Formula & Space group & Case & Theory & Remark & Average nearest-neighbour interatomic distance [Å] & Slab thickness between the outermost nuclei [Å] & Minimum atomic pair distance r$_{min}$ [Å] \\
\hline
Co$_4$Ni$_3$ & Immm, No. 71 & (100) surface plane, 4.9 Å film & r2SCAN & - & 2.363 & 3.519 & 2.325 \\
HfZr$_2$TiO$_8$ & Imm2, No. 44 & (100) surface plane, 10.1 Å film & r2SCAN & doubtful: a label or description may not fit the structure that was computed & 1.980 & 9.308 & 1.786 \\
MgAuBiTe$_3$ & P2$_1$/m, No. 11 & (110) surface plane, 7.8 Å film & PBEsol & - & 2.774 & 6.805 & 2.601 \\
beta-LiSn & I41/amd & (001) surface, 10.7 Å film & r2SCAN & - & 3.036 & 8.681 & 2.997 \\